Computed values

W2IrB6 (space group C2/m), no spin by r²SCAN => volume 9.4 Å³/atom
KEuW₂O₆ (space group Fm3̄m) by r²SCAN => shear modulus 107 GPa, Young's modulus 276 GPa